Calculated properties

amorphous InGaZnO$_{4}$ (a-InGaZnO$_{4}$), O atom (bonded to 1 In, 1 Ga and 2 Zn; 2.94 Å from the defect) at interstitial H (charge -1; as H on metal; nearest metals In at 2.1 Å, In at 2.1 Å, Zn at 2.7 Å, Ga at 2.7 Å and In at 2.7 Å) / HSE06 on r2SCAN geometries (remark: such values missed their lab check; a learned potential made the glass; usually not the lowest form at this charge; the sign means little, as η is near 1) / ¹⁷O quadrupole coupling constant (C_Q): -1.55 MHz